| Crystal | System | Method | Remark | Segregation energy from a substitutional site in bulk CuAl2 (negative if bound) [eV] |
|---|---|---|---|---|
| Co substituting for Al at the (211) twin boundary in θ-CuAl2 | X_Al substitutional at the GB, distance to GB plane 0.6 Å, one X atom per 0.74 nm² | r2SCAN meta-GGA | not checked against measurements | -0.75 |